Computed values

orthorhombic SiS2 (Ibam), +2% uniaxial strain along [001], other dimensions held | HSE06+D3 | calculated band gap: 4.1 eV
Ca6SnSiO2 (P4/mmm) | B1WC | calculated band gap: 0.5 eV